{"compound": "TiMnCo", "space_group": "Cmcm, orthorhombic", "system": "(100) surface plane", "method": "r2SCAN", "surface formation energy [J/m2]": 2.3}
{"compound": "Ca4AgAsSe2", "space_group": "I4/mmm", "system": "(100) surface", "method": "r2SCAN+rVV10", "surface formation energy [J/m2]": 0.5}
{"compound": "Hf₈CuAu₃", "space_group": "P4/mmm, tetragonal", "system": "(113) surface plane", "method": "r2SCAN", "surface formation energy [J/m2]": 1.8}
{"compound": "Li₅Zr₆PtCu₂₄", "space_group": "P-4m2, tetragonal", "system": "(103) surface plane", "method": "PBEsol", "surface formation energy [J/m2]": 1.7}
{"compound": "Co₃Cu₆Ag₂Au₂Al₆", "space_group": "I4/mmm, tetragonal", "system": "(001) surface plane", "method": "r2SCAN", "surface formation energy [J/m2]": 1.0}
{"compound": "D023 Pd₃Tl", "system": "(114) surface plane", "method": "r2SCAN", "surface formation energy [J/m2]": 1.1}
{"compound": "Cs₂GeCl₄", "space_group": "C2/m, monoclinic", "system": "(10-1) surface plane", "method": "r2SCAN+rVV10", "surface formation energy [J/m2]": 0.2}
{"compound": "Cd₃₀SnSe₂₂S₁₀", "space_group": "Cm, monoclinic", "system": "(100) surface plane", "method": "r2SCAN+rVV10", "remark": "may be polar", "surface formation energy [J/m2]": 0.5}
{"compound": "Sr₂CdS₂F₂", "space_group": "P4₂/nmc, tetragonal", "system": "(103) surface plane", "method": "r2SCAN", "surface formation energy [J/m2]": 0.7}
{"compound": "K3LaF6", "space_group": "Ia-3", "system": "(312) surface", "method": "r2SCAN+rVV10", "surface formation energy [J/m2]": 0.5}
{"compound": "MnAl₇Nb₈O₃₁F", "space_group": "Pm, monoclinic", "system": "(001) surface plane", "method": "r2SCAN", "remark": "may be polar", "surface formation energy [J/m2]": 0.9}
{"compound": "La₄Si₄O₁₃", "space_group": "Pc, monoclinic", "system": "(10-4) surface plane", "method": "r2SCAN", "surface formation energy [J/m2]": 1.0}
{"compound": "Sr₂As₇I", "space_group": "P2₁3, cubic", "system": "(111) surface plane", "method": "r2SCAN", "surface formation energy [J/m2]": 0.3}
{"compound": "LiAlSiO4", "space_group": "Pnma", "system": "(010) surface", "method": "r2SCAN", "remark": "may be polar", "surface formation energy [J/m2]": 1.5}
{"compound": "LaAgOSe", "space_group": "P4/nmm", "system": "(102) surface", "method": "r2SCAN", "surface formation energy [J/m2]": 0.6}
{"compound": "Fe6Co3Pd", "space_group": "P4/mmm", "system": "(001) surface", "method": "r2SCAN", "surface formation energy [J/m2]": 2.0}
{"compound": "graphane (CH)", "space_group": "P-3m1, trigonal", "system": "(0001) surface plane", "method": "r2SCAN", "surface formation energy [J/m2]": 0.0}
{"compound": "Zn₂GaSbN₄", "space_group": "Pmn2₁, orthorhombic", "system": "(230) surface plane", "method": "r2SCAN", "surface formation energy [J/m2]": 1.3}
{"compound": "hexagonal neodymium hydroxide", "system": "(10-11) surface plane", "method": "r2SCAN", "surface formation energy [J/m2]": 0.5}
{"compound": "PdAu₆Cd", "space_group": "I4/mmm, tetragonal", "system": "(114) surface plane", "method": "r2SCAN", "surface formation energy [J/m2]": 0.9}
{"compound": "K₂F", "space_group": "P6₃/mmc, hexagonal", "system": "(10-13) surface plane", "method": "r2SCAN", "surface formation energy [J/m2]": 0.1}
{"compound": "Ba₃Ir₄Ge₁₆", "space_group": "I4/mmm, tetragonal", "system": "(116) surface plane", "method": "r2SCAN+rVV10", "surface formation energy [J/m2]": 1.0}
{"compound": "Rb₂Ba₂Ca₃H₁₂", "space_group": "R-3, rhombohedral", "system": "(02-27) surface plane", "method": "r2SCAN", "surface formation energy [J/m2]": 0.4}
{"compound": "Sn₃Ta₂NbSe₆", "space_group": "P6₃, hexagonal", "system": "(0001) surface plane", "method": "r2SCAN+rVV10", "surface formation energy [J/m2]": 0.4}